Q: What does r2SCAN give for a Ga atom (bonded to 4 O; 3.84 Å from the defect) at interstitial H (charge +1; as a hydroxyl; nearest metals Ga at 2.4 Å, Zn at 2.5 Å, In at 2.7 Å, Ga at 2.8 Å and In at 3.1 Å) in amorphous InGaZnO4 (a-InGaZnO4) (remark: not checked against measurements; a learned potential made the glass; without the cell's charged background, about 0.2 eV higher per unit of positive charge; with the core hole its sign may differ)?
A: The Ga 1s binding energy shift in the initial-state approximation, relative to the Ga mean in the pristine film is -0.07 eV and the initial-state gallium 1s core-electron binding energy minus that of the same atom without the defect is 0.04 eV.